Computed values

We ran r2SCAN+rVV10 on a Ta atom (in Cl3Ta; bonded to 3 Cl, and to 3 N of the surface) of the adsorbed product of the step N-TaCl4* + H → N-TaCl3* + HCl (earlier: TaCl5 binds at N-H and loses Cl as HCl) on θ-TaN(0001), with a full layer of NH in the places of the next N (1.12 nm⁻² coverage) (remark: an idealized termination; the program warned about the relaxation's electronic state; the product may have lower forms) and found that its smallest bonded Ta–Cl distance is 2.39 Å, its maximum Ta–Cl bond length is 2.51 Å, its shortest adsorbate–surface Ta–N distance is 1.95 Å, its maximum Ta–N bond distance to the substrate is 2.13 Å and its height z (z = 0 at the top heavy atom of the adsorbate-free surface) is 1.3 Å.